Compound; Symmetry; Case; Theory; Result
Ca4Mg2As2BiSb; Cm, #8; [001] axis strained by +1%, remaining dimensions unchanged; r²SCAN; "mean NN distance 2.836 angstrom; shortest Bi–neighbor distance in the first coordination shell 2.960 angstrom; longest center-to-vertex distance in the Bi coordination polyhedron 3.313 angstrom"
SnTe; Pm-3m; -; v2-sregTM; "electronic DOS in a window of about ±0.2 eV centered on the Fermi energy 0.696 states/eV per atom; Fermi-surface average of vF 7.196 10⁵ m/s"